Simulation summary

According to band alignment in G0W0 (on r²SCAN's bands), the (100) orthorhombic Cs₃AuI₂ surface in Amm2, #38 (remark: about 3.1 eV less on a face of like energy; a learned potential puts a cut that couldn't be used 0.07 J/m² lower) has a G₀W₀ quasiparticle conduction-band discontinuity at the lowest-energy face with respect to Si of 4.55 eV.